DFT results

With HSE06, we obtain for a nitrogen substitutional on arsenic in c-BAs (q = -1, S = 1/2, N displaced from the lattice site) (remark: from a small supercell, whose images affect the defect strongly) a length of each of the 3 shortest N–B contacts, counting neighbors of N and of its unrelaxed position of 1.56 Å, a N–B bond-stretching force constant k (3 closest B among the neighbours of N and of its original site) of 9.8 eV/Å², a 4th shortest N···B contact distance among B atoms adjacent to N or to its initial position of 2.82 Å and a radial force constant for the 4th shortest N–B contact (counting B atoms neighbouring N or its unrelaxed site) of 0.2 eV/Å².